| compound | symmetry | case | theory | refractive index at λ = 589 nm from the Bethe–Salpeter equation |
|---|---|---|---|---|
| calcium orthostannate | Pbam | under biaxial strain of +1.5% in the (010) plane | HSE06+BSE | 1.990 |